Compound	Space group	Theory	Resistivity times mean free path along worst axis [×10⁻¹⁶ Ω m²]
PdMg2Si2	P4/mbm	r2SCAN	21.8